Calculated properties

Formula, Symmetry, Case, Method, Calculated Eg^dir [eV]
Y4AsO4Cl, P2/m, +1% uniaxial strain parallel to [010], GGA-PBE, 1.317